First-principles data

ligand dissociation step Al(N(CH₃)₂)(CH₃)₂_ads → Al(CH₃)₂_ads + N(CH₃)₂_ads on the Al-terminated Al₃Ta(110) slab
functional: r2SCAN+rVV10//rev-vdW-DF2
remark: the same calculation in rev-vdW-DF2 missed its lab check
activation barrier from the adsorbed reactant: 0.91 eV
energy of the transition state relative to the gas-phase reactant: -1.29 eV

*Mo(HBr)N → *MoN + *HBr on β-Mo₂N(001) (Mo/N-terminated)
functional: rev-vdW-DF2
remark: this method missed its lab check; the top lies below the separated reactants or products
activation barrier from the adsorbed reactant: 0.23 eV

surface reaction CH₃CO_ads → CH₃C_ads + O_ads on NiSi(111), Ni/Si termination
functional: rev-vdW-DF2
remark: this method missed its lab check
activation barrier from the adsorbed reactant: 0.59 eV

the reaction AlH(CH3)2Cl* → AlH(CH3)Cl* + CH3* on Al-terminated Al3Ti(110)
functional: r2SCAN+rVV10//rev-vdW-DF2
remark: the same calculation in rev-vdW-DF2 missed its lab check; the saddle is mainly another motion than the bond's breaking
activation barrier from the adsorbed reactant: 0.30 eV

H-elimination step cyclo[CCH(O)CH₂CH₂CCHCH₂CH₂]* → cyclo[CCH(O)CH₂CH₂CCHCH₂CH]* + H* on an Ir(111) slab
functional: r2SCAN+rVV10//rev-vdW-DF2
remark: the same calculation in rev-vdW-DF2 missed its lab check
activation barrier from the adsorbed reactant: 0.15 eV

decomposition of adsorbed RhO(CH₂CHCH₂) to adsorbed RhO and adsorbed CH₂CHCH₂ on the Rh(111) surface
functional: optB88-vdW//rev-vdW-DF2
remark: the same calculation in rev-vdW-DF2 missed its lab check
activation barrier from the adsorbed reactant: 0.67 eV

the reaction MoCpN(CO)2* → MoCpN(CO)* + CO* on Mo(110)
functional: optB88-vdW//rev-vdW-DF2
remark: the same calculation in rev-vdW-DF2 missed its lab check
activation barrier from the adsorbed reactant: 1.01 eV

decomposition of adsorbed Al(acac)Cl into adsorbed AlCl and adsorbed acetylacetonate on CoAl(110) with Al/Co termination, acac: acetylacetonate
functional: r2SCAN+rVV10//rev-vdW-DF2
remark: the same calculation in rev-vdW-DF2 missed its lab check; the program warned about an electronic state; DFT didn't follow the whole path; the slab's lower magnetic state isn't used
activation barrier from the adsorbed reactant: 0.72 eV

surface reaction SiBr₄(ads) → SiBr₃(ads) + Br(ads) on C49-TiSi₂(021) with Si termination (lattice parameters a < c < b)
functional: rev-vdW-DF2
remark: this method missed its lab check
activation barrier from the adsorbed reactant: 0.19 eV
energy of the transition state relative to the gas-phase reactant: -0.26 eV

Ir(C₂H₄)F₅(ads) → IrF₅(ads) + C₂H₄(ads) on mixed-terminated (Al/Ir) IrAl(110)
functional: rev-vdW-DF2
remark: this method missed its lab check; only an estimate, as no saddle converged
activation barrier from the adsorbed reactant: 0.40 eV

surface reaction cyclo[CCHCH(O)CHCHCH](a) → CHCCHCHCHCHO(a) on the Ru(0001) facet
functional: optB88-vdW//rev-vdW-DF2
remark: the same calculation in rev-vdW-DF2 missed its lab check
activation barrier from the adsorbed reactant: 0.84 eV

surface reaction CH₂CC_ads → CHCC_ads + H_ads on Al₃Sc(111), Al/Sc termination
functional: optB88-vdW//rev-vdW-DF2
remark: the same calculation in rev-vdW-DF2 missed its lab check
activation barrier from the adsorbed reactant: 0.49 eV

reaction Pt(CH3)(cod)* → Pt(CH3)* + cod* on Si-terminated PtSi(011) (axes b < a < c), cod: 1,5-cyclooctadiene
functional: rev-vdW-DF2
remark: this method missed its lab check; a much lower path may exist; DFT didn't follow the whole path
activation barrier from the adsorbed reactant: 1.38 eV

SiCl₂OC(CH₃)(CHC(CH₃)(O))(ads) → SiClOC(CH₃)(CHC(CH₃)(O))(ads) + Cl(ads) on CoSi₂(111) (Si-terminated)
functional: RPBE//rev-vdW-DF2
activation barrier from the adsorbed reactant: 0.11 eV

surface reaction Al(CH₃CH(CH₂)CH₃)F(ads) → Al(CH₃CH(CH₂)CH₃)(ads) + F(ads) on RhAl(110) with Al/Rh termination
functional: rev-vdW-DF2
remark: this method missed its lab check
activation barrier from the adsorbed reactant: 0.76 eV

the reaction Al(C2H5)(dmap)* → Al(dmap)* + C2H5* on Al-terminated θ-CuAl2(001), dmap: 1-dimethylamino-2-propoxide
functional: optB88-vdW//rev-vdW-DF2
remark: the same calculation in rev-vdW-DF2 missed its lab check
activation barrier from the adsorbed reactant: 0.59 eV

the reaction Ta(NH3)Cl4* → Ta(NH3)Cl3* + Cl* on N-terminated ε-TaN(10-11)
functional: optB88-vdW//rev-vdW-DF2
remark: the same calculation in rev-vdW-DF2 missed its lab check; the saddle is mainly another motion than the bond's breaking
activation barrier from the adsorbed reactant: 0.15 eV

SiN* → N* + Si* on Al/Ni-terminated NiAl(110)
functional: rev-vdW-DF2
remark: this method missed its lab check
activation barrier from the adsorbed reactant: 1.02 eV

decomposition of adsorbed CHCHCHCHCH to adsorbed CHCHCH and adsorbed C₂H₂ on the Cu(111) surface
functional: r2SCAN+rVV10//rev-vdW-DF2
remark: the same calculation in rev-vdW-DF2 missed its lab check
activation barrier from the adsorbed reactant: 1.36 eV

elementary step SiF₃I* → SiF₂I* + F* on Si-terminated MoSi₂(10-11) (hexagonal phase)
functional: rev-vdW-DF2
remark: this method missed its lab check; a lower path, on which other bonds change too, may exist; further bonds break past the saddle
activation barrier from the adsorbed reactant: 1.08 eV
energy of the transition state relative to the gas-phase reactant: 0.73 eV

cyclo[CH₂CH₂CH₂CH₂CH](ads) → cyclo[CH₂CH₂CH₂CHCH](ads) + H(ads) on the Ni-terminated (100) surface of δ-Ni₂Si, indexed with b < a < c
functional: rev-vdW-DF2
remark: this method missed its lab check
activation barrier from the adsorbed reactant: 0.06 eV

Nb(CO)₄(ads) → Nb(CO)₃(ads) + CO(ads) on NbSi₂(10-12) with Si termination
functional: optB88-vdW//rev-vdW-DF2
remark: the same calculation in rev-vdW-DF2 missed its lab check; the surface itself rearranges
activation barrier from the adsorbed reactant: 0.63 eV

decomposition of surface-bound BH₂Cl to surface-bound BH₂ and chlorine adatom on Co(0001)
functional: RPBE//rev-vdW-DF2
activation barrier from the adsorbed reactant: 0.27 eV
energy of the transition state relative to the gas-phase reactant: -0.85 eV